Sb_Se (6-fold site) in Ge2Se3 (R-3m) (1 out of 21) was studied in r2SCAN+rVV10, where its substitution energy E_sub equals 0.71 eV.
Within r2SCAN+SOC, a neutral Sn vacancy in Y2Cu2GeSn (P3m1) (24-atom cell) is found to have a density of electronic states g(E) within roughly 0.4 eV on either side of the Fermi level of 0.350 states/eV per atom.
Within DFT-PBEsol, an isolated sheet of Zr2TaSnSe8 is found to have a work function φ of 5.38 eV.
the In2GaAlSe6(001) surface (C2/c) (slab thickness = 10.5 Å) was studied in hybrid DFT (HSE06), where its calculated smallest valence-to-conduction band gap at the same k-point equals 2.347 eV.
Ge_Se in tetradymite-type Bi2Se2Te (1 out of 14) was studied in r2SCAN+rVV10, where its substitution energy E_sub equals 2.26 eV.
Within DFT (r2SCAN), Hf_Ti (site 1 of 2) in BaSr2Ti3O9 (P-3m1) (1 out of 6) is found to have a calculated maximum gap around the Fermi energy of 2.365 eV and a calculated occupied-unoccupied gap of 2.365 eV.
Ag_Ni in NiZnAs (F-43m) (1 out of 8) was studied in DFT (r2SCAN), where its substitution energy E_sub equals 1.16 eV.
NaLiMn2Cl6 (R3) was studied in DFT-PBEsol, where its magnetic moment equals 1.00 μB/atom.
Pb_Sn in LaAg2Sn (P63/mmc) (1 out of 8) was studied in TASK, where its density of electronic states g(E) within roughly 0.4 eV on either side of the Fermi level equals 0.526 states/eV per atom.
Within DFT-PBEsol, W_Ca in MgZn2-type CaCd2 (1 out of 12) is found to have a substitution energy E_sub of 5.07 eV.
Ti substituting for Lu in LiLuC2O6 (R-3) (1 in 4) was studied in r2SCAN+rVV10, where its total magnetic moment per cell equals 1 μ_B and its highest spin moment of any atom equals 0.805 μ_B.
KLaZr2O6 (C2/m) was studied in DFT (r2SCAN), where its Voigt–Reuss–Hill shear modulus equals 34.18 GPa, its isotropic Young's modulus in the Voigt–Reuss–Hill (VRH) scheme equals 90.21 GPa, its ν_VRH equals 0.320, its longitudinal sound speed in the polycrystalline material equals 5.685 km s⁻¹, its polycrystalline shear wave velocity equals 2.928 km s⁻¹ and its Debye temperature from elastic wave velocities equals 365.7 K.